DFT results

## Zr4Ru (space group I4/m), (100) surface, 11.7 Å film
DFT (r2SCAN) results
near-Fermi-level density of states (DOS, window half-width ≈ 0.2 eV): 1.096 states/eV per atom

## Mn2ZnC (space group R-3m), phosphorus incorporated on the carbon sublattice, 1 in 7
DFT (r2SCAN) results
near-Fermi-level density of states (DOS, window half-width ≈ 0.4 eV): 0.468 states/eV per atom
spin polarization near E_F: -29.32 %
largest local magnetic moment (spin contribution): 2.677 μ_B

## Ta2GaC MAX phase (space group P63/mmc), Mo substituting for Ta, 1 in 16
DFT (PBEsol) results
near-Fermi-level density of states (DOS, window half-width ≈ 0.4 eV): 0.361 states/eV per atom

## IrCo4Al5 (space group Cmmm), (010) surface, 10.1 Å film
r2SCAN+rVV10 results
near-Fermi-level density of states (DOS, window half-width ≈ 0.2 eV): 0.539 states/eV per atom

## Sc4GeS3, (100) slab, about 8 Å thick, with Y for the outermost Sc
hybrid DFT (HSE06) results
remark: doubtful
near-Fermi-level density of states (DOS, window half-width ≈ 0.2 eV): 0.239 states/eV per atom

## Sn4CdHg3Se8 (space group R3m)
DFT-LDA results
electron band mass: 0.40 m₀

## Hf3Cu6Ga5 (space group C2/m), neutral gallium monovacancy (5-fold site), 28-atom cell, from the pure elements
DFT (r2SCAN) results
energy of formation: 2.20 eV

## NdNiSb2(100) surface (space group P4/nmm), 4.3 Å film
DFT (PBEsol) results
net magnetic moment μ: 0.84 μB per atom

## TiCoSn(100) surface (space group Pnma), 12.4 Å film
DFT (PBEsol) results
work function: 4.07 eV

## YScZnIn (space group F-43m)
DFT (r2SCAN) results
near-Fermi-level density of states (DOS, window half-width ≈ 0.2 eV): 0.682 states/eV per atom
⟨v_F⟩: 3.412 10⁵ m/s

## Ca3InGa(001) surface (space group Cmcm), 5.3 Å film
HSEsol results
remark: doubtful: it includes the strain energy of another functional's geometry
surface energy σ: 0.66 J/m²

## Mo4SSe3Te4 (space group P1), neutral sulfur-on-molybdenum antisite defect (next to 2 S, 2 Se and 2 Te), 24-atom cell, from the pure elements
hybrid DFT (HSE06) results
remark: doubtful: it includes the strain energy of another functional's geometry
energy of formation: 4.93 eV

## CsZn4As3 (space group P4/mmm)
r2SCAN0+SOC results
calculated largest energy gap near the Fermi level: 1.398 eV
calculated E_gap (HOMO-LUMO): 1.398 eV

## IrCoCu2Al6 (space group P3m1), manganese incorporated on the iridium sublattice, 1 in 4
DFT (r2SCAN) results
substitution energy: 3.11 eV

## Ta3NbFe12 (space group Im-3m)
DFT (PBEsol) results
mixing enthalpy with respect to Pm-3m NbFe3 and Pm-3m TaFe3: 0.233 meV/atom

## Sc2CrC2 (space group C2/m), cobalt incorporated on the chromium sublattice, 1 in 6
DFT (r2SCAN) results
unit-cell edge length a: 10.26 angstrom
lattice parameter b: 4.683 angstrom
length of lattice vector c: 6.254 angstrom
average distance from the impurity site to the 3 nearest atoms: 1.903 angstrom
lattice volume change on a per-atom basis: -0.177 %

## MgZn5S5Se (space group R3m), neutral zinc self-interstitial, 36-atom cell, from the pure elements
hybrid DFT (HSE06) results
energy of formation: 2.86 eV

## Cd4Zn2S3Te3 (space group P3m1), neutral cadmium self-interstitial, 36-atom cell, from the pure elements
DFT (PBEsol) results
energy of formation: 1.80 eV

## MgCu9Sn2 (space group C2/m), neutral copper-on-tin antisite defect, 36-atom cell
hybrid DFT (HSE06) results
near-Fermi-level density of states (DOS, window half-width ≈ 0.4 eV): 0.291 states/eV per atom

## FeBi2SnO6(010) surface (space group P2_1/c), 12.0 Å film
hybrid DFT (HSE06) results
average nearest-neighbor distance: 2.057 angstrom
slab thickness between the outermost nuclei: 11.23 angstrom
shortest nearest-neighbor distance: 1.965 angstrom

## Zr2Co12P7 (space group P-6)
DFT (r2SCAN) results
near-Fermi-level density of states (DOS, window half-width ≈ 0.4 eV): 0.420 states/eV per atom
largest local magnetic moment (spin contribution): 1.271 μ_B

## Rb2PdF3Br (space group Amm2), (110) surface, 7.2 Å film
r2SCAN+rVV10 results
remark: doubtful: the cells may differ in a second way, such as a distortion that only some of them made, so their differences needn't come from the stated change
E_vac − E_VBM: 5.13 eV

## Sn3GeSi9C (space group Cm)
hybrid DFT (HSE06) results
ΔE_f: 0.24 eV/atom

## Ti6Sn2O (space group Fm-3m)
DFT-LDA results
near-Fermi-level density of states (DOS, window half-width ≈ 0.2 eV): 1.283 states/eV per atom

## Ga2Al3N5(100) surface (space group C2/m), 9.8 Å film
HSEsol results
E_vac − E_VBM: 5.32 eV

## CsNiC2N2Br (space group I4/mmm)
optPBE-vdW results
volume: 21.3 Å³/atom

## IrPtNi3Al5 (space group P4mm)
DFT (PBEsol) results
K_0: 193 GPa

## Sc4PdNi2Zn(10-10) surface (space group R-3m), 6.5 Å film
DFT (PBEsol) results
surface energy σ: 1.59 J/m²

## MgScPt4Si2 (space group Amm2), neutral platinum monovacancy (site 2 of 2), 24-atom cell
HSEsol results
near-Fermi-level density of states (DOS, window half-width ≈ 0.4 eV): 0.277 states/eV per atom

## Sr2TaNb4CO8 (space group C2), far pair
DFT (PBEsol) results
near-Fermi-level density of states (DOS, window half-width ≈ 0.4 eV): 0.202 states/eV per atom

## Cd2OSe (space group Cmc21), (110) surface, 7.2 Å film
DFT (PBEsol) results
remark: doubtful: the cells may differ in a second way, such as a distortion that only some of them made, so their differences needn't come from the stated change
surface energy σ: 0.30 J/m²

## SrMn2Ge2 (space group I4/mmm), indium incorporated on the germanium sublattice, 1 in 10
PBEsol+DMFT results
maximum PM-phase persistent d-shell moment: 3.486 μ_B
largest equal-time local magnetic moment of any d shell: 3.640 μ_B